DFT results

Within r²SCAN+rVV10 on rescaled rev-vdW-DF2 geometries, Cu at one Ti site 4.2 Å deep in the TiN(100) slab (remark: the same calculation in rev-vdW-DF2 missed its lab check on pure metals) is found to have an E_f(Cu_Ti) with respect to solid Cu and Ti of 4.61 eV.